Crystal	System	Method	Remark	Result
adsorbate-free Rh(111)	Ta atom (bonded to 5 Cl, and to 3 Rh of the surface) of intact adsorbed TaCl5, coverage 1.01 per nm²	RPBE ΔSCF on r2SCAN+rVV10 geometries	its lab check passed, but had no case like this; its calibration, in a metal, may not carry over; less sure for a transition metal in a compound	tantalum 4f7/2 electron binding energy below the Fermi level after calibration against a single experimental peak 24.11 eV
adsorbate-free Ta(110)	surface Ta atom (bonded to 10 Ta, and to O of the adsorbate; level with the adsorbate-free surface's top heavy atom; one of 2 alike) beside reacted EtOH (split into C2H5O (on Ta) and H (on Ta)), coverage 0.81 per nm²	PBEsol ΔSCF on r2SCAN+rVV10 geometries	other products may be lower	tantalum 4f7/2 electron binding energy below the Fermi level after calibration against a single experimental peak 22.03 eV; Ta 4f7/2 relative binding energy (substrate line set to zero) 0.46 eV
clean RuAl(110) surface	Ta atom (bonded to 5 N, and to 2 Al of the surface) of intact adsorbed Ta(NMe2)5, coverage 1.00 per nm²	PBEsol ΔSCF on r2SCAN+rVV10 geometries	its lab check passed, but had no case like this; its calibration, in a metal, may not carry over; at best metastable, as a reacted form is lower; less sure for a transition metal in a compound	tantalum 4f7/2 electron binding energy below the Fermi level after calibration against a single experimental peak 24.05 eV
structurally distorted (100)-oriented cubic TaN with a bare surface	surface Ta atom (bonded to 4 N, and to N of the adsorbate; 0.5 Å below the adsorbate-free surface's top heavy atom) beside intact adsorbed HfCp(NMe2)3, coverage 0.65 per nm²	RPBE ΔSCF on r2SCAN+rVV10 geometries	its lab check passed, but had no case like this; the thin slab distorts; the surface is metastable, as it has a lower form; the slab is probably too thin, so it may be 0.4 eV off; its calibration, in a metal, may not carry over; a bond of the surface opens	tantalum 4f7/2 electron binding energy below the Fermi level after calibration against a single experimental peak 23.27 eV
bare amorphous InGaZnO4	Ta atom (bonded to 5 N, and to O of the surface) of intact adsorbed Ta(NMe2)5, coverage 0.86 per nm²	HSE06 ΔSCF on r2SCAN+rVV10 geometries	its lab check passed, but had no case like this; one small patch, and a learned potential made the glass; partly dissociated, with a bond stretched by over 18%; its calibration, in a metal, may not carry over; at best metastable, as a reacted form is lower; a bond of the surface opens; less sure for a transition metal in a compound	EB(Ta 4f7/2) (adsorbate-free surface E_vac = 0, calibrated to one experimental line) 30.69 eV
bare CoSi2(111) slab whose topmost trilayer is Si–Co–Si	Ta atom (in C8H24N4Ta; bonded to 4 N, and to Co and Si of the surface) of reacted Ta(NMe2)5 (split into C8H24N4Ta (on Co and Si) and C2H6N (on Si)), coverage 0.91 per nm²	RPBE ΔSCF on r2SCAN+rVV10 geometries	its lab check passed, but had no case like this; its calibration, in a metal, may not carry over; other products may be lower; less sure for a transition metal in a compound	tantalum 4f7/2 electron binding energy below the Fermi level after calibration against a single experimental peak 23.97 eV
dried amorphous SiO2, with strained, exposed Si and 1.4 free OH per nm²	Ta atom (in Cl5Ta; bonded to 5 Cl, and to O of the surface) of reacted TaCl5 (inserted into a surface Si-O bond), coverage 0.69 per nm²	HSE06 ΔSCF on r2SCAN+rVV10 geometries	its lab check passed, but had no case like this; one small patch, and a learned potential made the glass; the surface is metastable, as it has a lower form; its calibration, in a metal, may not carry over; other products may be lower; less sure for a transition metal in a compound	EB(Ta 4f7/2) (adsorbate-free surface E_vac = 0, calibrated to one experimental line) 32.82 eV
adsorbate-free Ru(0001)	Ta atom (bonded to 5 N, and to 2 Ru of the surface) of intact adsorbed Ta(NMe2)5, coverage 0.99 per nm²	PBEsol ΔSCF on r2SCAN+rVV10 geometries	its lab check passed, but had no case like this; its calibration, in a metal, may not carry over; at best metastable, as a reacted form is lower; less sure for a transition metal in a compound	tantalum 4f7/2 electron binding energy below the Fermi level after calibration against a single experimental peak 23.94 eV
amorphous Al2O3 with 7.2 OH per nm²	Ta atom (bonded to 5 Cl, and to O of the surface) of intact adsorbed TaCl5, coverage 0.90 per nm²	PBEsol ΔSCF on r2SCAN+rVV10 geometries	its lab check passed, but had no case like this; one small patch, and a learned potential made the glass; the surface is metastable, as it has a lower form; its calibration, in a metal, may not carry over; a bond of the surface opens; less sure for a transition metal in a compound	EB(Ta 4f7/2) (adsorbate-free surface E_vac = 0, calibrated to one experimental line) 30.61 eV
clean TaC(100) surface	-	RPBE ΔSCF on r2SCAN+rVV10 geometries	its lab check passed, but had no case like this; its calibration, in a metal, may not carry over	Ta 4f7/2 XPS peak position in the bulk (interior line, binding energy from the Fermi level, calibrated to one measured peak) 23.48 eV
Mo(110)-(2×1) with 0.5 ML of O in threefold hollow sites	Ta atom (in Cl4Ta; bonded to 4 Cl, and to 2 O of the surface) of reacted TaCl5 (split into Cl4Ta (on Mo and O) and Cl (on Mo)), coverage 0.89 per nm²	r2SCAN ΔSCF on r2SCAN+rVV10 geometries	its lab check passed, but had no case like this; its calibration, in a metal, may not carry over; other products may be lower; less sure for a transition metal in a compound	tantalum 4f7/2 electron binding energy below the Fermi level after calibration against a single experimental peak 25.20 eV
Si(100)-(2×1), with one OH and one H on each dimer, and every OH on the same side of the row	Ta atom (bonded to 5 N, and to O of the surface) of intact adsorbed Ta(NMe2)5, coverage 0.85 per nm²	r2SCAN ΔSCF on r2SCAN+rVV10 geometries	its lab check passed, but had no case like this; its calibration, in a metal, may not carry over; less sure for a transition metal in a compound	EB(Ta 4f7/2) (adsorbate-free surface E_vac = 0, calibrated to one experimental line) 28.96 eV
(0001) surface of β-Si3N4 with NH2 and NH coverages of 6.0 and 6.0 nm⁻²	Ta atom (in C6H20N4Ta; bonded to 4 N, and to N of the surface) of the adsorbed product of the step N-Ta(NMe2)4* + NH3 → N-Ta(NH2)(NMe2)3* + HNMe2 (earlier: Ta(NMe2)5 binds at N-H and loses NMe2 as HNMe2), coverage 0.67 per nm²	PBEsol ΔSCF on r2SCAN+rVV10 geometries	its lab check passed, but had no case like this; its calibration, in a metal, may not carry over; the product may have lower forms; less sure for a transition metal in a compound	EB(Ta 4f7/2) (adsorbate-free surface E_vac = 0, calibrated to one experimental line) 28.21 eV
clean NiAl(110) surface	Ta atom (bonded to 5 F, and to Ni of the surface) of intact adsorbed TaF5, coverage 1.08 per nm²	PBEsol ΔSCF on r2SCAN+rVV10 geometries	its lab check passed, but had no case like this; its calibration, in a metal, may not carry over; less sure for a transition metal in a compound	tantalum 4f7/2 electron binding energy below the Fermi level after calibration against a single experimental peak 25.45 eV